1. In3GaP4(0 1 0) slab (Cm, #8), 10.2 Å thick: DFT-HSE06 CBM depth below vacuum 3.91 eV
2. ZrO2 (P42/nmc), (100) surface, 10.7 Å film: DFT-PBE CBM depth below vacuum 2.13 eV; vs measured: ZrO2 (phase not stated): electron affinity 2.07 eV
3. SnSSe (C2/m, #12), nanosheet, 2L: PBE0@PBE CBM depth below vacuum 4.73 eV
4. SiSn(0 1 0) slab (Amm2, #38), 6.4 Å thick hydrogen-passivated film: r2SCAN+D3(BJ) CBM depth below vacuum 3.92 eV
5. germanium oxide(0 0 1) slab (C2/m, #12), 19.2 Å thick: DFT-PBE CBM depth below vacuum 5.88 eV
6. Sc2TiSiO7 (Cm), (010) surface, 4.4 Å film: DFT-PBE CBM depth below vacuum 2.18 eV
7. KSbS2(0 0 1) slab (C2/c, #15), 5.9 Å thick: DFT-PBE CBM depth below vacuum 3.37 eV
8. ThTe2I2 (C2/m, #12), nanosheet, 2L: r2SCAN+D3(BJ) CBM depth below vacuum 4.26 eV
9. Sb2SeTe2 (R3m, #160), nanosheet, 3L: r2SCAN+D3(BJ) (remark: doubtful) CBM depth below vacuum 4.07 eV
10. wurtzite gallium monoarsenide(10-10) slab, 10.5 Å thick: DFT (LDA) CBM depth below vacuum 4.17 eV; vs measured: GaAs (F-43m): electron affinity 4.07 eV (p-type)
11. GaBAsSb(11-20) slab (R3m, #160), 3.8 Å thick: PBE+D3 CBM depth below vacuum 3.89 eV
12. AlTaN2O (Cc), (010) surface, 12.2 Å film: B3LYP CBM depth below vacuum 3.30 eV
13. Ga3PAs2(1 0 0) slab (Imm2, #44), 4.0 Å thick: DFT-PBE CBM depth below vacuum 3.67 eV
14. In2PSb(11-20) slab (P3m1, #156), 4.4 Å thick: DFT-PBE CBM depth below vacuum 3.43 eV
15. Ga2AlSbAs2 (Imm2), (010) surface, 12.5 Å film: DFT-PBE CBM depth below vacuum 4.07 eV
16. HgZnSSe(11-20) slab (P3m1, #156), 8.0 Å thick: r2SCAN+D3(BJ) CBM depth below vacuum 4.20 eV
17. Mo2S3Te, nanosheet: DFT (LDA) CBM depth below vacuum 4.06 eV
18. lanthanum orthoniobate(0 0 1) slab (I4_1/a, #88), 5.9 Å thick: DFT-PBE CBM depth below vacuum 2.62 eV
19. CuPt-ordered GaAlAs2 (R3m), (11-20) surface, 14.0 Å film: HSE06@PBE CBM depth below vacuum 4.09 eV
20. CaMg2Sb2, (0001) surface slab, around 8 Å in thickness: HSE06@PBE CBM depth below vacuum 2.06 eV
21. M'-type yttrium orthotantalate(0 1 0) slab, 16.3 Å thick: DFT-PBEsol CBM depth below vacuum 3.52 eV
22. ZrPtS2Se2, sheet: DFT-r2SCAN (remark: doubtful) CBM depth below vacuum 4.97 eV
23. SrCdSbF (P4/nmm), (100) surface, 6.6 Å film: RPBE CBM depth below vacuum 2.45 eV
24. In4GaAs5(1 0 0) slab (Imm2, #44), 6.5 Å thick: DFT-PBE CBM depth below vacuum 4.40 eV